Computed values

- Y3RhC4 (No. 71): r²SCAN atomic volume 13.9 A^3/atom
- LiIn2CrCl6 (Fm-3m): r²SCAN+U atomic volume 23.6 A^3/atom